DFT results

compound	symmetry	system	theory	remark	strain normal to the (111) plane [%]
cubic Ga$_{8}$P$_{7}$As	F-43m	+1.5% biaxial strain in the (111) plane	DFT (PBE)	doubtful	-0.576
cubic TaCo$_{2}$ intermetallic	Fd-3m	-0.5% biaxial strain in the (111) plane	DFT (PBEsol)	doubtful	0.379